Simulation summary

r2SCAN+rVV10 run on monoclinic (P21/c) HfO2 with Ba on 3.12% of the cation sites and compensating vacancies on 1.56% of the O sites, clamped to the polar phase's (111) plane at +3% biaxial strain, in its own lowest orientation, one quasi-random Hf31BaO63 cell finished: effective number of nearest neighbors of Ba = 6.2, average bond length lav of Ba = 2.574 Å, effective number of nearest neighbors of Hf = 6.6, average bond length lav of Hf = 2.126 Å, effective number of nearest neighbors of O = 3.3, average bond length lav of O = 2.126 Å